Within r2SCAN on HSE06 geometries, Sn on In's site next to a vacancy of Zn in InGaZnO4 (space group P2/m) (Ga and Zn ordered in rows, charge 0, spin 1/2, on the In site with 6 O at a mean 2.19 Å, about C1 symmetry, nucleus: Zn with 4 O at 1.97 to 1.99 Å, 1.99 Å from the atom with the most spin) (remark: this charge is never the stable one) is found to have a quadrupole coupling eQVzz/h of ⁶⁷Zn of 10.5 MHz and a net spin on the atom (in its Voronoi cell) of 0.006 electrons.

Within optB88-vdW//r2SCAN+rVV10, the reaction HfCp(OMe)3 → Hf(C5H5)(OMe)2* + OMe* (HfCp(OMe)3 = (cyclopentadienyl)trimethoxohafnium) on amorphous HfO₂ with 6.7×10¹⁴ OH/cm² (supercell area of 1.19 nm²) (remark: r2SCAN+rVV10 missed its lab check on barriers; a lower path may exist; one patch of a glass that a learned potential made) is found to have an activation barrier (from the adsorbed state) of 1.34 eV and a transition-state energy (relative to the separated reactants) of -1.32 eV.

Within ωB97M-V//ωB97X-D3(BJ), the gas-phase unimolecular decomposition of the PtH₂ cation to PtH + H⁺ (remark: not checked against measurements; unsure, as CCSD(T) disagrees; includes a large, rough spin-orbit shift) is found to have a dissociation energy at 0 K of 7.25 eV.

Within DFT-r2SCAN, an In atom (neighbours O at 2.08, 2.13, 2.13 and 2.13 Å; H at 1.83 Å; nearest metal In at 3.07 Å; 1.83 Å from the defect) at an O vacancy holding one H (charge +1; as H on metal; the missing O was bonded to 3 In; nearest metals In at 2.0 Å, In at 2.3 Å, In at 2.4 Å, In at 3.1 Å and In at 3.6 Å) in amorphous In-Ga-Zn oxide (In:Ga:Zn = 10:1:1) (remark: not checked against measurements; a learned potential made the glass; without the cell's charged background, about 0.2 eV higher per unit of positive charge; with the core hole its sign may differ) is found to have an initial-state In 1s binding-energy shift (relative to its element's mean in the defect-free film) of 0.32 eV and an initial-state In 1s binding-energy shift (relative to the same atom without the defect) of 0.28 eV.

Within DD-PBE0 on HSE06 geometries, a v_{C}-v_{C} pair in diamond (C) (charge 0, spin 1, about C2 symmetry, nucleus: C with 4 C at 1.54 to 1.55 Å, 4.44 Å from the atom with the most spin, mean of 2 alike) (remark: the ground state is unsure; may be spin-contaminated) is found to have an isotropic ¹³C hyperfine coupling a of 11.9 MHz, an axial ¹³C hyperfine coupling b (A∥ = a + 2b) of 1.77 MHz and a net spin on the atom (in its Voronoi cell) of 0.027 electrons.

Mg3Co2Ga7 (space group C2/c) (r2SCAN structure, axes a < c < b) was studied in HSE06 + Boltzmann transport with a constant mean free path (remark: not checked against measurements), where its transverse orbital magnetoresistance Δρ/ρ (averaged over three axes, with field times mean free path at 100 T nm) equals 5.1 %, its transverse orbital magnetoresistance Δρ/ρ (averaged over three axes, with field times mean free path at 1000 T nm) equals 100 %, its longitudinal orbital magnetoresistance Δρ/ρ (averaged over three axes, with field times mean free path at 100 T nm) equals 2.9 % and its longitudinal orbital magnetoresistance Δρ/ρ (averaged over three axes, with field times mean free path at 1000 T nm) equals 46 %.

Within PBE0-D3(BJ), gaseous ZrF (remark: a ground state's spin is unsure) is found to have a dipole moment of 1.97 D, a HOMO energy of -4.79 eV, a calculated HOMO-LUMO gap of 2.67 eV, a zero-point energy of 4.1 kJ/mol, a standard entropy at 298 K of 238 J/(mol K) and a harmonic wavenumber of the strongest infrared band of 690 cm-1.

The ligand transfer F* + Al(CH3)3 → CH3* + AlF(CH3)2, which hands CH3 to a top Si atom (originally bonded to 3 N and 1 F) on β-Si3N4(0001) with 6.0 F and 6.0 NH per nm² (1.50 nm² cell) was studied in rev-vdW-DF2//r2SCAN+rVV10 (remark: not checked against measurements), where its adsorption energy before reaction (negative if bound) equals -0.59 eV, its reaction energy (from the separated reactants to the separated products) equals -0.46 eV, its reaction energy (from the separated reactants to the adsorbed products, before desorption) equals -0.88 eV and its desorption energy of the gaseous product equals 0.41 eV.